Computed values

anti-aligned bilayer PtSe2 under interlayer sliding (initial stacking AbC AcB, final stacking AbC BaC), anion sites in capitals, lowest plane first, at a biaxial strain of +4% | r2SCAN+rVV10 (remark: not checked against measurements) | γDW (shear, Frenkel-Kontorova) 0.992 eV/nm | EDW (tensile wall, FK model) 1.543 eV/nm | domain wall width w_tensile (FK model) 4.72 nm
elementary step AlH3F* + * → AlH3* + F* on W(110) | optB88-vdW//rev-vdW-DF2 (remark: this method puts whole depositions too far uphill) | ΔrE for separately adsorbed species 0.95 eV
gas-phase ion-pair formation e⁻ + RuCpCl → RuCl⁺ + Cp⁻ + e⁻ | B2GP-PLYP-D3(BJ)//ωB97X-D3(BJ) (remark: not checked against measurements) | thermodynamic threshold energy at 0 K 11.11 eV
isolated AlN(11-20) slab of 7 cation planes built from the P6_3mc wurtzite phase, no adsorbates | PBEsol on r2SCAN+rVV10 geometries (remark: not checked against measurements) | surface formation energy (mean of both faces) 2.4 J/m² | energy relative to bulk wurtzite (P63mc) 582.1 meV per cation | size of the vacuum-level shift from one face to the other 0.00 eV
bare RuAl(110), surface Ru atom (bonded to 6 Al and 4 Ru, and to N and Al of the adsorbate; 0.2 Å above the adsorbate-free surface's top heavy atom; one of 2 alike) beside intact adsorbed Al(NMe2)3, coverage 1.00 per nm² | r2SCAN on r2SCAN+rVV10 geometries | Q_Bader of Ru (ground state) -1.67 e | Bader charge on Ru in the core-hole state, including the charge of the hole -1.46 e
the reaction CH2CHO* + O* → CH2CO* + OH* on Ru(0001) | optB88-vdW//rev-vdW-DF2 (remark: not checked against measurements) | ΔrE for separately adsorbed species 0.45 eV
gas-phase reaction GeH3(OH) → GeH2(OH) + H | a collision-limit estimate on PBE0-D3(BJ) (remark: not checked against measurements) | common logarithm of an upper bound on the high-pressure-limit rate constant in s⁻¹ at 200 °C -19.9 | common logarithm of an upper bound on the high-pressure-limit rate constant in s⁻¹ at 300 °C -13.5 | common logarithm of an upper bound on the high-pressure-limit rate constant in s⁻¹ at 400 °C -8.9
IGZO (P2/m), gallium-site vacancy (V_{Ga}), ordered-cation model, N↑ − N↓ equivalent to 1 μB at q = -2 and 0 μB at q = -3 | HISS (remark: one charge is never the lowest (negative U); the same atoms are lower as another defect; from an extrapolated curve; such barriers missed their lab check, and real ones can be far lower) | classical hole capture barrier at charge -3 from the configuration coordinate diagram 0.24 eV
wurtzite AlN with Zn on 8.33% of the cation sites and Hf on 8.33% of the cation sites, (0001) film at +3% biaxial strain, one quasi-random Al40Zn4Hf4N48 cell, single domain | LDA (remark: the same calculation in r2SCAN+rVV10 missed its lab check) | d33,f (clamped film, out-of-plane) 12.64 pm/V
F loss from SiF2* to give SiF* and F* on the Si-terminated (111) facet of C54-type TiSi2 already carrying 17.6 Si adatoms per nm², slab area 1.36 × 10⁻¹⁴ cm² per cell | harmonic transition-state theory on optB88-vdW//rev-vdW-DF2 (remark: the same calculation in rev-vdW-DF2 missed its lab check on clean surfaces' barriers; the layer has a lower arrangement that the search missed; the barrier may be far too high, as the path may not begin at the reactant's lowest pose; the surface itself rearranges; the layer rearranges into a lower form than its reference; the search may have missed a lower arrangement of the layer) | log10 of the reactive sticking coefficient at 300 °C 0.0
iridium (Fm-3m), unsupported Ø 0.44 nm nanowire with [111] axial orientation, made, 7 atoms per unit cell | PBEsol on rescaled r2SCAN geometries (remark: another spin state competes) | highest atom-resolved magnetic moment 1.41 μB | min. on-site moment μ_min (negative if antiparallel to μ_max) 0.41 μB | Σμ_i over all atoms in the 7-atom cell 7.34 μB
the gas-phase dissociative ionization e⁻ + Mo(CO)3 → Mo(CO)2⁺ + CO + 2 e⁻ | r2SCAN-D4//ωB97X-D3(BJ) (remark: not checked against measurements) | thermodynamic threshold energy at 0 K 10.12 eV